[DFT-PBEsol] Na3Ca3P2Sb (P-62m): directionally averaged hole effective mass (harmonic mean) = 0.383 mₑ, arithmetic mean of the Voigt and Reuss shear moduli = 29.24 GPa, Hill-averaged Young's modulus = 70.79 GPa, elastic stiffness constant C11 = 75.30 GPa, elastic stiffness constant C12 = 21.20 GPa
[MACE-MPA-0 (machine-learned potential)] La2PtCu (Amm2, No. 38), ε_biax = -3.6% in the (100) plane: volume per atom = 24.7 Å³ per atom
[r2SCAN+D3(BJ)-ATM] HfSn4S6Se4 (P3m1, No. 156): formation energy per atom = -0.74 eV/atom
[rigid-ion Morse (force field)] akimotoite (magnesium metasilicate), applied [11-20]–[0001] shear of +6.75%: energy difference ΔE with respect to the unstrained lattice = 8.990 meV atom⁻¹, σ_shear = 4.674 GPa
[B3LYP] NaLuO2 (P63/mmc, No. 194): theoretical band gap = 5.69 eV
[DFT-PBEsol] AgNaSn2F6 (R3, No. 146): elastic stiffness constant C11 = 47.63 GPa, elastic stiffness constant C12 = 35.95 GPa, elastic stiffness constant C13 = 28.88 GPa, elastic stiffness constant C33 = 73.79 GPa, elastic stiffness constant C44 = 10.40 GPa
[DFT-PBEsol] CsRbAuBr (F-43m, No. 216): lowest optical-branch frequency at the BZ center (negative for an imaginary mode) = 49.41 cm⁻¹, mean high-frequency relative permittivity = 3.962, directionally averaged long-wavelength refractive index = 1.991, refractive index difference ne − no = 0.000
[DFT (LDA)] RuGe2 (C2/m, No. 12), +0.5% [100] uniaxial strain: electronic DOS in a window of about ±0.2 eV centered on the Fermi energy = 0.236 states/eV per atom, energy difference ΔE with respect to the unstrained lattice = 0.246 meV atom⁻¹, σ_uniaxial (tensile > 0) = 1.491 GPa
[DFT-HSE06] CaLaZn4 (F-43m, No. 216): electronic DOS in a window of about ±0.2 eV centered on the Fermi energy = 0.385 states/eV per atom
[DFT-r2SCAN] Al3B4N7 (R3m, No. 160), at 10 GPa (remark: without LO-TO splitting): highest Γ-point phonon frequency = 1275 cm⁻¹
[r2SCAN+SOC] LaCuIn3 (I4mm, No. 107): formation energy per atom = -0.49 eV/atom
[DFT (LDA)] K4H2ClBr (P2/m, No. 10), ε_biax = -1.5% in the (001) plane: theoretical smallest direct gap = 3.304 eV
[AM05] Cs2KIrBr6 (Fm-3m, No. 225): electron band mass = 0.61 mₑ
[DFT-PBEsol] BaNiGa2 (R-3m): volume per atom = 21.9 Å³ per atom
[r2SCAN+D3(BJ)] ordered In0.5Ga0.5S (P21/m, No. 11), ε_biax = +1.6% in the (010) plane: theoretical band gap = 1.31 eV
[DFT-PBEsol] VMoNi10 (P-1): volume per atom = 10.9 Å³ per atom
[SevenNet-l3i5 (machine-learned potential)] ordered Cs1.5Rb0.5AuP (Pm, No. 6): formation energy per atom = -0.48 eV/atom
[PET-MAD-S 1.6 (machine-learned potential)] Li3Cl2At (Imm2, No. 44), ε_biax = +2.4% in the (001) plane: volume per atom = 25.0 Å³ per atom
[DFT-PBEsol] AlGaSe5 (I-4), at 2 GPa (remark: without LO-TO splitting): highest Γ-point phonon frequency = 376 cm⁻¹
[DFT-r2SCAN] Y2CuIn (Fm-3m, No. 225): lowest optical-branch frequency at the BZ center (negative for an imaginary mode) = 48.35 cm⁻¹
[PBEsol+DMFT] RuPtO4 (Cmmm, No. 65), +2.4% biaxial strain parallel to (001), zero out-of-plane strain: largest screened d-shell local moment in the paramagnetic phase = 1.449 μB, largest unscreened (instantaneous) d-shell local moment = 1.948 μB
[AM05] ordered Ag2PdGa0.5Al0.5 (P-6m2, No. 187): theoretical band gap = 0.00 eV
[DFT-PBEsol] KBaRu2O6 (Pmmm, No. 47): volume per atom = 12.1 Å³ per atom
[DFT-PBEsol] PdCu4Sb (F-43m), at 4 GPa: lowest optical-branch frequency at the BZ center (negative for an imaginary mode) = 41.99 cm⁻¹